Within AM05, Pd2Ni5 in C2/m, #12 (ferromagnetic) is found to have an atomic volume of 11.6 Å³ per atom.
Within DFT (LDA), NiCu2O4 in I41/a, #88 is found to have an atomic volume of 9.0 Å³ per atom.